Simulation summary

Crystal; Space group; Case; Method; Remark; Work function [eV]
orthorhombic TiNb5 (100); Cmmm, orthorhombic; film thickness 9.2 Å; SG4; -; 4.5
Mn5FeCo6; Cmmm; (010) surface, 11.9 Å film; GGA-PBEsol; -; 4.8
monoclinic TaPdNiTe3; P2_1/m, monoclinic; nanosheet, 2-layer slab; r2SCAN+D3(BJ); -; 4.7
Ba2IrO3; Immm; (100) surface, 7.7 Å film; LDA; -; 3.4
BaPt4Si4; -; slab model of the (100) surface, ≈13-Å-thick layer with the outermost Pt substituted by Pd, indices in the ordered crystal's lattice basis; GGA-PBEsol; -; 4.0
tetragonal AuCu4 (110); I4/mmm, tetragonal; film thickness 7.7 Å; OFR2; -; 4.8
Ta3Mn; P4/mmm; (110) surface, 6.6 Å film; HSE; -; 4.7
SrMg2Zn2In2; R-3m; (11-20) surface, 9.2 Å film; HSE; -; 3.7
rocksalt neptunium monotelluride (110); -; film thickness 12.9 Å; r²SCAN; -; 3.1
tetragonal Ga2Sn2Bi (100); P4/mbm, tetragonal; film thickness 4.3 Å; LDA; doubtful; 4.5
orthorhombic Ti3In (001); Pmmn, orthorhombic; film thickness 10.5 Å; r2SCAN+rVV10; -; 4.2
monoclinic Fe2Co2Al7 (100); C2/m, monoclinic; film thickness 8.9 Å; HSE; -; 4.0
Fr2WBr6; -; slab model of the (111) surface, ≈12-Å-thick layer with the outermost Br substituted by I, indices in the ordered crystal's lattice basis; HSEsol; -; 4.4
monoclinic TaMo2Se6; Cm, monoclinic; nanosheet, 2-layer slab; HSE06+D3(BJ); -; 5.6
rhombohedral Ba2NiGe (11-20); R3m, rhombohedral; film thickness 6.4 Å; mTASK; -; 1.5
Hf2TlC MAX phase (10-10); -; film thickness 14.3 Å; vdW-DF2; -; 3.3
SrCuSn2; -; slab model of the (001) surface, ca. 9 Å thick, outermost tin exchanged for germanium; r²SCAN; -; 3.8
rhombohedral Hf6Zn7 (10-11); R-3m, rhombohedral; film thickness 4.4 Å; vdW-DF2; doubtful; 3.2
tetragonal CaRhAsF (101); P4/nmm, tetragonal; film thickness 10.8 Å; GGA-PBEsol; -; 4.0
Fe3B4; Immm; (010) surface, 7.4 Å film; GGA-PBEsol; -; 5.4
LaYCu2Si2; -; slab model of the (11-20) surface, ≈8-Å-thick layer, indices in the ordered crystal's lattice basis; GGA-PBEsol; -; 3.6
orthorhombic SrGaBi (100); Pnma, orthorhombic; film thickness 12.5 Å; rev-vdW-DF2; -; 4.0
UCu2As2; P-3m1; (11-20) surface, 8.0 Å film; GGA-PBEsol; -; 3.9
orthorhombic La2PtPd2 (001); Immm, orthorhombic; film thickness 12.1 Å; GGA-PBEsol; -; 2.3
trigonal GdAl2Si2 (11-20); P-3m1, trigonal; film thickness 8.3 Å; EV93; -; 3.6
rhombohedral ScZrPSe (11-20); R3m, rhombohedral; film thickness 7.3 Å; r2SCAN+rVV10; -; 3.6
Sc2ZrAl5; I4/mmm; (100) surface, 10.2 Å film; GGA-PBEsol; -; 3.9
monoclinic Y2Nb2C3 (110); C2/m, monoclinic; film thickness 9.7 Å; WC; -; 2.0
orthorhombic NbSn (001); Cmcm, orthorhombic; film thickness 11.1 Å; HSE; -; 3.7
rhombohedral Ba2SrAg (11-20); R3m, rhombohedral; film thickness 9.0 Å; GGA-PBEsol; -; 2.5
MnPt2Al; P4/mmm; (110) surface, 12.1 Å film; GGA-PBEsol; not the ground state; 4.8
tetragonal Sr4Ag (101); I4/m, tetragonal; film thickness 11.2 Å; r2SCAN+D3(BJ)-ATM+SOC; -; 2.5